Simulation summary

Within rev-vdW-DF2//r2SCAN+rVV10, an α-quartz SiO2(0001) slab with 0.7 HCl adsorbed per nm² of its initially bare, Si–O–Si-bridged face (surface area of 1.44 nm² per cell) (remark: a rebuilt layer, which a real surface needn't reach) is found to have a surface-modification-induced change in vacuum level relative to the electrostatic potential at the slab center of -0.13 eV.

An O atom (bonded to 1 In and 2 Zn; 1.55 Å from the defect) at interstitial H (charge +1; as a hydroxyl; nearest metals Ga at 2.3 Å, Zn at 2.5 Å, Zn at 2.7 Å, In at 2.8 Å and In at 3.5 Å) in amorphous InGaZnO4 quenched at 270 K/ps was studied in LAK on r2SCAN geometries (remark: such values missed their lab check; a learned potential made the glass; includes a lasting rearrangement of the glass), where its electric quadrupole coupling constant C_Q of the O-17 nucleus equals 2.61 MHz.

The reaction O-H* + MoO2Cl2 → O-MoO2Cl* + HCl at a full inhibitor layer of (dimethylamino)trimethylsilane (bound by SiMe3(NMe2) + H* → SiC3H9* + C2H7N; 2.5 per nm²), less one molecule per cell, on OH-terminated amorphous HfO2 (6.7 OH nm⁻²) (A = 1.19 nm² per cell) was studied in r2SCAN+rVV10 (remark: one patch of a glass that a learned potential made), where its interatomic distance between the reacting hydrogen and chlorine atoms at the transition state equals 1.70 angstrom, its interatomic distance between the reacting molybdenum and oxygen atoms at the transition state equals 1.92 angstrom, its interatomic distance between the reacting oxygen and hydrogen atoms at the transition state equals 1.11 angstrom and its interatomic distance between the reacting molybdenum and chlorine atoms at the transition state equals 3.54 angstrom.

Within RPBE//r2SCAN+rVV10, the etch step *RuCl + *Cl → RuCl2(g) (the Ru is an adatom, and takes Cl from the terrace) on Ru(0001) with 1.0 Cl/nm² on the terrace (surface area of 1.01 nm² per cell) (remark: not checked against measurements; the open-shell product is less sure) is found to have a reaction energy including product desorption of 3.94 eV and a desorption energy of the product molecule of 3.58 eV.